one Cr adatom at the triangular-microfaceted B step of the Pt(111) surface
functional: transition-state theory on RPBE with PBEsol's prefactor
remark: the same calculation in r2SCAN+rVV10 missed its lab check on barriers
rate per path of hopping along the step's foot (25 °C): 6.2e+06 s⁻¹
rate per path of hopping along the step's foot (100 °C): 8.2e+07 s⁻¹
rate per path of hopping along the step's foot (250 °C): 1.5e+09 s⁻¹
rate per path of hopping along the step's foot (400 °C): 7.8e+09 s⁻¹

gaseous TiOI, name: iodooxotitanium
functional: binary-encounter-Bethe (BEB) theory on G0W0 levels//ωB97X-D3(BJ)
remark: not checked against measurements
total electron-impact ionization cross section at 70 eV: 11.1 Å²
total electron-impact ionization cross section at 100 eV: 10.6 Å²
total electron-impact ionization cross section at 200 eV: 8.28 Å²
total electron-impact ionization cross section at 500 eV: 4.84 Å²
total electron-impact ionization cross section at 1000 eV: 2.94 Å²

α-Al2O3 [R-3c], (Zr_Al + Hf_Al) complex, charge -2, atom: O with 2 Al at 1.73 to 1.78 Å, 1 Hf at 2.11 Å and 1 Zr at 2.13 Å, 2.1 Å from the defect
functional: DFT (r2SCAN)
Bader charge of O (ground state): -1.56 e
change in the Bader charge of O (from the perfect crystal): 0.11 e

CaO [Fm-3m], (110) cleavage, both surfaces Ca–O terminated, initial interplanar distance 1.69 Å at the cleavage plane
functional: HSE06 on r2SCAN geometries
remark: not checked against measurements
relaxed work of separation (both faces together, in the 1×1 cell): 3.25 J/m²

monoclinic ZrO2 [P2_1/c], Se_O, O site with Zr coordination number 3 and average bond distance 2.09 Å, supercell moment 0 μB for charge +2, 1 μB for charge +1, metastable atomic arrangement for charge +2
functional: HSE06 + one-dimensional multiphonon theory
remark: it has rearranged away from the named sites; one charge is never the lowest (negative U); the host also self-traps holes; depends on where the coupling is taken; such values missed their lab check badly, and real capture can be far faster
direct multiphonon capture cross-section at 300 K (hole capture at charge +1): 1.3e-18 cm²
direct multiphonon capture cross-section at 150 K (hole capture at charge +1): 8e-20 cm²
direct multiphonon capture cross-section at 450 K (hole capture at charge +1): 5.7e-18 cm²
direct multiphonon capture coefficient at 300 K (hole capture at charge +1): 8.1e-12 cm³/s
activation energy of the capture cross-section near 300 K (hole capture at charge +1): 0.10 eV

SiO2(101) (α-cristobalite, 4.9 single silanols/nm²), reaction O-H* + BCl3 + MeNH2 → O-BCl2* + MeNH2·HCl (first ligand exchange), lateral cell size 1.63 nm²
functional: rev-vdW-DF2//r2SCAN+rVV10
remark: not checked against measurements
co-adsorption energy of both molecules before reaction (negative if bound): -2.15 eV
reaction energy (from the separated reactants to the separated products): -1.14 eV
reaction energy (from the separated reactants to the adsorbed products, before desorption): -2.45 eV
desorption energy of the gaseous product: 1.31 eV

a-InGaO (In:Ga = 3:1), In atom (neighbours O at 2.11, 2.14, 2.20 and 2.53 Å; nearest metal In at 3.30 Å; 2.01 Å from the defect) with the most spin in its sphere at an O vacancy holding one H (charge 0; as H on metal; the missing O was bonded to 2 In and 1 Ga; nearest metals In at 2.0 Å, Ga at 2.2 Å, Ga at 2.9 Å, In at 3.3 Å and In at 3.6 Å)
functional: HSE06 on r2SCAN geometries
remark: not checked against measurements; a learned potential made the glass; it may ionize in a larger cell; this method's Ga and In couplings were 30 to 70% too small in two measured radicals; the isotropic part lacks core polarization; this form is never the stable one in HSE06
isotropic ¹¹⁵In hyperfine coupling: 6991 MHz
principal ¹¹⁵In hyperfine value (smallest in size): 6922 MHz
principal ¹¹⁵In hyperfine value (middle in size): 6929 MHz
principal ¹¹⁵In hyperfine value (largest in size): 7123 MHz

sliding vdW homobilayer of GaSe (0° twist, initial stacking AbbA BccB, final stacking AbbA CaaC), out-of-plane pressure of 4 GPa, stacking labeled bottom to top, anions in uppercase
functional: rev-vdW-DF2
remark: not checked against measurements
lattice constant (fixed at the lone layer's): 3.783 Å
change in the electrostatic potential step (vacuum above minus below): 101.7 mV
switchable 2D polarization (half the magnitude of the change in the vertical dipole per area): 0.450 pC/m
2D elastic constant C11 of one layer: 72.4 N/m
2D elastic constant C12 of one layer: 16.2 N/m

O interstitial near the amorphous HfO2/monolayer WS2 interface, 0.3 Å into the monolayer WS2 from interface 1, bonded to 3 Hf at charge +1, bonded to 3 Hf at charge -2
functional: TASK
remark: one site in one model; includes a wider rearrangement of the stack; the defect moves or rebonds away from this site; not converged with the cell's size; its depth differs with its charge; the same calculation in HSE06 missed its lab check
transition level above valence band of monolayer WS2 (0/-2): 1.21 eV

isolated Cu adatom on a pseudomorphic Ru monolayer on Mo(110)
functional: transition-state theory on PBEsol with r2SCAN+rVV10's prefactor
remark: not checked against measurements; probably depends on the cell's size; the added element's arrangement is assumed; the prefactor is assumed, and may be tenfold off
rate per path of hopping in the second easiest direction (25 °C): 380 s⁻¹
rate per path of hopping in the second easiest direction (100 °C): 39000 s⁻¹
rate per path of hopping in the second easiest direction (250 °C): 7.7e+06 s⁻¹
rate per path of hopping in the second easiest direction (400 °C): 1.4e+08 s⁻¹

MoSi2 [I4/mmm], Sc_Si
functional: RPBE on r2SCAN geometries
remark: not checked against measurements; may not be converged with the cell's size
solution energy (against bulk Sc and bulk Si): 1.15 eV

the reaction SiH3N(CH3)2* → SiH2N(CH3)2* + H* on Si-terminated Mo3Si(110) precovered with 14.8 F per nm², 1.35 nm² cell
functional: rev-vdW-DF2
remark: the surface itself rearranges; counts from the reactant's rearranged layer; the top may be too high, as its layer is in a higher form than the reactant's; may include a further rebuilding of the surface; the saddle is mainly another motion than the bond's breaking
Si-H distance in the transition state (breaking bond): 2.75 Å
magnitude of the transition state's imaginary frequency (rigid slab): 34 cm-1
net Bader charge on the adsorbate in the transition state: -0.03 e
zero-point correction to the forward barrier: -0.01 eV

wurtzite GaN [P63mc], Mg on Ga's site next to Si on Ga's site, charge 0, atom: Mg with 4 N at 2.02 to 2.09 Å, part of the defect
functional: PBEsol ΔSCF on r2SCAN geometries
remark: such values missed their lab check, which had only other elements; the frozen core may make Mg's shifts 10 to 20% too large
core-level Mg 2p binding-energy shift (relative to Mg on Ga's site at charge -1): 0.57 eV

a-InZnO (In:Zn = 1:1), O atom (bonded to 1 In and 2 Zn; 2.84 Å from the defect) at an O vacancy holding one H (charge +1; as H on metal; the missing O was bonded to 1 In and 3 Zn; nearest metals In at 1.8 Å, Zn at 2.1 Å, Zn at 2.3 Å, Zn at 3.1 Å and Zn at 3.3 Å)
functional: DFT (r2SCAN)
remark: such values missed their lab check; a learned potential made the glass; includes a lasting rearrangement of the glass
quadrupole coupling C_Q of ¹⁷O: 3.46 MHz
field-gradient asymmetry η: 0.84

c-Si, (O_i + Pt_Si) complex, total magnetic moment 0 μB for q = 0 and 1 μB for q = -1
functional: HISS
remark: such values missed their lab check
vertical emission energy if radiative (electron capture at charge 0): 0.21 eV
vertical photoionization energy (electron release from charge -1): 0.48 eV
vertical emission energy if radiative (hole capture at charge -1): 0.94 eV
vertical photoionization energy (hole release from charge 0): 1.21 eV

the reaction HCOOH* → COOH* + H* on Ir(111) precovered with 2.9 PF3 per nm², 1.03 nm² cell
functional: harmonic transition-state theory on r2SCAN+rVV10//rev-vdW-DF2
remark: the same calculation in rev-vdW-DF2 missed its lab check on clean surfaces' barriers
log10 of the forward rate constant in s⁻¹ (200 °C): 6.7
log10 of the forward rate constant in s⁻¹ (300 °C): 7.7
log10 of the forward rate constant in s⁻¹ (400 °C): 8.4
log10 of the backward rate constant in s⁻¹ (300 °C, per site at unit coverages): -0.1

RuCp adsorbed on Al-terminated RuAl(100) precovered with 7.4 Al per nm², lateral cell area: 1.07 nm²
functional: rev-vdW-DF2
net Bader charge on the adsorbate: -2.37 e
work function change on adsorption: -0.61 eV
highest harmonic wavenumber of the adsorbate: 3155 cm-1

substitutional N on an O site near the amorphous HfO2/amorphous InGaZn4O7 interface, within non-crystalline InGaZn4O7, 0.5 Å from interface no. 1
functional: TASK
remark: one site in one model; the glass itself may hold the carrier; the defect moves or rebonds away from this site; its depth differs with its charge; the same calculation in HSE06 missed its lab check
transition level above valence band of amorphous InGaZn4O7 (+5/+3): 0.49 eV

interstitial-type H defect near the boundary of non-crystalline Al2O3 on non-crystalline SiO2, on the a-SiO2 side, 4.3 Å from interface 2, bonds: 1 O at charge +1, 1 Si at charge -1
functional: hybrid DFT (HSE06)
remark: one site in one model
net spin moment (charge state -1): 0.00 μB
length of the H atom's shortest bond, to Si (charge state -1): 1.476 Å
intrinsic atomic orbital (IAO) charge of the H atom (charge state -1): -0.21 e

monoclinic Ga2O3, (Mg_Ga + C_O) complex, defect charge 0, electron spin 1/2, O site with 3 O–Ga bonds averaging 1.91 Å and Ga site with 6 Ga–O bonds averaging 2.00 Å, symmetry approx. C1
functional: hybrid DFT (HSE06)
net spin on all the C atoms: 0.71 electrons
net spin on all the Ga atoms: 0.04 electrons
net spin on all the Mg atoms: 0.03 electrons
net spin on all the O atoms: 0.22 electrons

reaction Si2H6* → 2 SiH3* on Ni/Si-terminated NiSi(111) precovered with 1.3 iPr-amd per nm², 1.54 nm² cell, iPr-amd: N,N'-diisopropylacetamidinate
functional: r2SCAN+rVV10//rev-vdW-DF2
remark: the same calculation in rev-vdW-DF2 missed its lab check on clean surfaces' barriers; any barrier to entering the layer is left out
energy of the transition state relative to the gas-phase reactant: -0.04 eV

Ge(110) terminated with one H per outermost Ge atom, etch step Cl2(g) → Cl (on a further Ge) + Cl (on the site's own Ge and its neighbour Ge), with the surface's Ge-Ge and Ge-Ge parted (the first reaction of Cl2 near the Ge-Ge back bond of (*Ge)(*GeH)2GeCl), A = 1.36 nm² per surface cell
functional: RPBE//r2SCAN+rVV10
remark: r2SCAN+rVV10 missed its lab check on barriers; another bond may react more easily
activation barrier (from the adsorbed state): 0.61 eV
transition-state energy (relative to the separated reactants): 0.71 eV
reverse barrier: 0.88 eV
overall barrier (largest rise from any state to a later one): 0.71 eV

the reaction HCl* → Cl* + H* on Rh(211) precovered with 5.6 Cl per nm², 1.07 nm² cell
functional: optB88-vdW//rev-vdW-DF2
remark: the same calculation in rev-vdW-DF2 missed its lab check on clean surfaces' barriers
activation barrier from the adsorbed reactant: 0.12 eV
reverse activation barrier from the separately adsorbed products: 0.57 eV

hydroxylated m-HfO2(001) (7.6 bridging OH nm⁻²) after exchange of 1.9 OH nm⁻² for Br, A = 1.05 nm² per surface cell
functional: HSE06//r2SCAN+rVV10
shift of the vacuum level from the unmodified surface (against the potential deep in the slab): 0.42 eV